Computed values

The neutral Mo vacancy (V(Mo)) (next to 6 S) in MoWS3Se (P3m1, No. 156) (supercell size: 36 atoms, reference: pure elements) was studied in PBE+D3(BJ), where its ΔEf equals 6.90 eV.

The neutral O vacancy (V(O)) (next to 6 Mg) in magnesium zinc oxide (Mg2ZnO3) (P-3m1, No. 164) (supercell size: 24 atoms, reference: pure elements) was studied in DFT (PBE), where its ΔEf equals 6.52 eV.

Within PET-MAD-S 1.6 (machine-learned potential), a neutral Ga-on-P antisite in CaGa2P2 (P63/mmc) (30-atom cell, from the pure elements) is found to have a ΔEf of 2.21 eV.

The neutral Zn vacancy (V(Zn)) (site 1 of 4) in magnesium zinc oxide (MgZnO2) (Cm, No. 8) (supercell size: 32 atoms, reference: pure elements) was studied in r2SCAN+D3(BJ)-ATM (remark: doubtful: it includes the strain energy of another functional's geometry), where its ΔEf equals 6.43 eV.